Calculated properties

Ti3W10C13 [R-3m] / r2SCAN / E_f: -0.38 eV/atom
KSr2Cr4P4 [P4mm, no. 99] / r²SCAN+rVV10 / E_f: -0.72 eV/atom
RbTaNb2O8 [Cmmm, no. 65] / r²SCAN+rVV10 / E_f: -2.92 eV/atom
Ra2P2S6 [P-1, no. 2] / r²SCAN+rVV10 / E_f: -1.37 eV/atom
LaYAl4 [F-43m, no. 216] / r2SCAN / E_f: -0.53 eV/atom
HgMnO3 [P-1, no. 2] / r²SCAN+U / E_f: -1.25 eV/atom
Nb2ReRuAu2 [Pmma, no. 51] / PBEsol / E_f: -0.14 eV/atom
ordered In0.5Ga0.5Te [Cm, no. 8] / r2SCAN / E_f: -0.45 eV/atom
Zr3AlC2 MAX phase [P63/mmc, no. 194] / r2SCAN / E_f: -0.85 eV/atom
CuGaAl2As2S2 [P-4m2, no. 115] / r2SCAN / E_f: -0.72 eV/atom
CuBe3AlO5 [P63mc, no. 186] / r²SCAN+U / E_f: -2.77 eV/atom
BePo [P63mc] / r²SCAN+rVV10 / E_f: -0.11 eV/atom